DFT results

r2SCAN gives V3SiN [Cmcm, no. 63] a plasma frequency of 3.16 eV, a r.m.s. Fermi speed of 2.88 ×10⁵ m/s, a resistivity–mean free path product (ρλ) of 15.3 ×10⁻¹⁶ Ω m², a smallest intraband plasma frequency of 2.93 eV, a plasma frequency along the direction where it is highest of 3.54 eV and an electrical resistivity times electron mean free path (ρ·λ) for transport along the best axis of 12.6 ×10⁻¹⁶ Ω m². r2SCAN predicts that HfPd3Ga2 [P-3m1, no. 164] has a Fermi-level DOS including spin-orbit effects of 0.39 per eV per atom. r²SCAN+U gives manganese(II) tungstate (MnWO4) [Cmcm, no. 63] a CBM effective mass of 6.50 m₀. r²SCAN+U gives PbFeMo2O8 [C2/m, no. 12] a magnetisation μ0M of 0.24 T. r2SCAN gives superhydrous phase B (Mg10Si3O14(OH)4) [Pnnm, no. 58] an EFG Vzz (H) of 3.65 ×10²¹ V/m², an EFG asymmetry (H) of 0.04, a magnitude of e²qQ/h at the H site of 0.252 MHz and a highest pure quadrupole resonance frequency of hydrogen of 0.192 MHz. r²SCAN+rVV10 predicts that La6P3SeS2 [C2/m, no. 12] has a La-5d N(EF) per eV per La atom of 0.55, a La-4f N(EF) per eV per La atom of 0.092, a P-3p N(EF) per eV per P atom of 0.063, a Se-4p N(EF) per eV per Se atom of 0.061 and a S-3p N(EF) per eV per S atom of 0.055. r2SCAN gives AgP4N7 [Pmn2_1, no. 31] a 44 component of the elastic stiffness tensor in Voigt notation of 71.7 GPa, a 55 component of the elastic stiffness tensor in Voigt notation of 65.5 GPa and a 66 component of the elastic stiffness tensor in Voigt notation of 46.7 GPa. r2SCAN gives Sr2Sb2O2Se3 [C2/m, no. 12] a mean Bader atomic volume of strontium of 18.4 Å³, a mean Bader atomic volume of antimony of 22.9 Å³, a mean Bader atomic volume of oxygen of 15.3 Å³ and a mean Bader atomic volume of selenium of 34.1 Å³. r²SCAN+U+rVV10 gives MnSO3·3H2O [P2_12_12_1, no. 19] a valence-band separation Ev1 − Ev2 within the VBM spin channel of 0.00 eV. r²SCAN shifted to the HSE06 gap predicts that AgAuF4 [Fddd] has a n∞ of 1.82, a clamped-ion dielectric permittivity ε(∞) of 3.32, an index of refraction n for 589 nm light of 1.91, a long-wavelength refractive-index anisotropy of 0.329, an optical anisotropy Δn (589 nm) of 0.407 and an Abbe number Vd of 9.4. r²SCAN + spin-orbit coupling gives KZnBr3·2H2O [P2_1/c, no. 14] a VB spin splitting of 0.00 meV, a k-linear spin-splitting coefficient of the valence band of 0.00 eV Å, an energy separation of the spin-split conduction bands of 0.00 meV and a conduction-band spin-splitting coefficient α of 0.00 eV Å. r2SCAN predicts that Mg6IrAg5 [Immm, no. 71] has a color coordinate L* of 86, an a* (CIELAB colour) of 2, a CIELAB b* of -4 and a CIELAB chroma C* of 4.